Computed values

Calculations on Li substituting for Sn (Li$_\text{Sn}$) in tetragonal Pb$_{3}$SnSe$_{2}$Te$_{2}$ [P4mm] (1 in 4) with PET-OMAD-S (machine-learned potential) (remark: doubtful: it includes the strain energy of another functional's geometry) yield a substitutional energy of -1.0 eV. With r²SCAN, we obtain for tetragonal La$_{2}$SnGe$_{2}$ [P4/mbm] a near-Fermi-level density of states (DOS, window half-width ≈ 0.4 eV) of 0.431 states/eV per atom. Calculations on tetragonal WCo$_{8}$ [I4/mmm] with r2SCAN+rVV10 yield a near-Fermi-level density of states (DOS, window half-width ≈ 0.4 eV) of 1.043 states/eV per atom, a DOS spin polarization near E$_{F}$ of -42.47 % and a maximum local spin moment of 1.731 Bohr magnetons. Calculations on the (101) surface of V8Cr [I4/mmm] (8.4 Å film) with HISS yield a vacuum work function of 3.6 eV. Calculations on a (001) film of YAuSi (about 12 Å thick (on the ordered crystal's own axes), with Nd for the outermost Y) with GGA-PBEsol yield a vacuum work function of 2.7 eV. With HSE, we obtain for orthorhombic LaScO$_{2}$Se [Cmcm] a cell parameter a of 5.464 Å, a unit-cell parameter b of 12.24 Å, a lattice parameter c of 5.389 Å, a calculated density of 5.433 g/cm3, a mean NN distance of 2.344 Å and an average distance between Se and its 21 nearest neighbours of 3.570 Å. Calculations on a (001)-oriented slab of Ag$_{4}$Cu (about 11 Å thick ({103} on the underlying tetragonal axes), with Au for the outermost Ag) with HSE (remark: doubtful) yield a vacuum work function of 4.7 eV. With r2SCAN+D3(BJ), we obtain for a 2D slab of tetragonal MnRuSe$_{2}$ [P-4m2] (2 layers) (remark: doubtful) a near-Fermi-level density of states (DOS, window half-width ≈ 0.2 eV) of 0.439 states/eV per atom, a DOS spin polarization near E$_{F}$ of 18.17 % and a maximum local spin moment of 3.400 Bohr magnetons. Calculations on Mn8Si [I4/mmm] with r²SCAN yield a bulk elastic modulus of 288 GPa. With GGA-PBEsol, we obtain for the (010) surface of monoclinic In$_{2}$PAs [Cm] (4.2 Å film) an ionisation energy of 5.2 eV. With OFR2, we obtain for C substituting for B (site 4 of 4) in W3CrB4 [P1] (1 in 16) a near-Fermi-level density of states (DOS, window half-width ≈ 0.4 eV) of 0.448 states/eV per atom. Calculations on Tl substituting for Hg in Ag2HgGeTe4 [I-4] (1 in 4) with PET-MAD-S 1.6 (machine-learned potential) yield a substitutional energy of 0.1 eV.